Calculations on Cu on Si's site in 4H-SiC (P63mc) (on the hexagonal site of Si, net spin 3 μB at charge 0 and 2 μB at charge -1) with DD-r2SCAN yield a (0/1-) level relative to the valence band maximum of 1.40 eV and a (0/1-) level's depth below the conduction band minimum of 2.11 eV.